Computed values

1. Au$_{2}$Ni$_{7}$ (space group P-31m, #162): r2SCAN total spin magnetic moment with spin-orbit coupling 4.93 μB per formula unit
2. Ba$_{3}$O$_{6}$Pa (space group R-3, #148): r2SCAN total spin magnetic moment with spin-orbit coupling 0.85 μB per formula unit
3. AlAuSc$_{2}$ (space group Amm2, #38): r2SCAN total spin magnetic moment with spin-orbit coupling 0.27 μB per formula unit
4. Y6AuTe2 (space group Pnma): r²SCAN+rVV10 total spin magnetic moment with spin-orbit coupling 0.65 μB per formula unit
5. Au$_{2}$CIrLa$_{8}$ (space group P-1, #2): r2SCAN total spin magnetic moment with spin-orbit coupling 0.96 μB per formula unit
6. Ag$_{3}$Cl$_{6}$F$_{2}$Pt (space group C2/m, #12): r2SCAN total spin magnetic moment with spin-orbit coupling 0.94 μB per formula unit
7. CaSn$_{2}$Sr$_{2}$ (space group P4/mbm, #127): r2SCAN total spin magnetic moment with spin-orbit coupling 0.39 μB per formula unit
8. Au$_{3}$GaPd$_{12}$ (space group P4/mmm, #123): r2SCAN total spin magnetic moment with spin-orbit coupling 0.48 μB per formula unit
9. Ca$_{6}$P$_{2}$Pt (space group P-62m, #189): r²SCAN+rVV10 total spin magnetic moment with spin-orbit coupling 0.41 μB per formula unit
10. Nb3P6TeO24 (space group R3): r2SCAN total spin magnetic moment with spin-orbit coupling 0.99 μB per formula unit
11. Al$_{2}$AuLa$_{6}$ (space group P-62m, #189): r2SCAN total spin magnetic moment with spin-orbit coupling 0.42 μB per formula unit
12. Bi$_{2}$LiO$_{6}$Pt (space group P2$_{1}$/c, #14): r2SCAN total spin magnetic moment with spin-orbit coupling 0.00 μB per formula unit